Calculated properties

Task: estimate the DFT (PBEsol) result for As1 Au1 Sb1 (P2_13, No. 198) (under an applied pressure of 4 GPa) (remark: doubtful).
Answer: RI at 589 nm 3.876 and 589 nm extinction coefficient 3.909

Q: What does rVV10 give for C5H6N2O5 (P-1, No. 2)?
A: The calculated E_gap is 2.41 eV.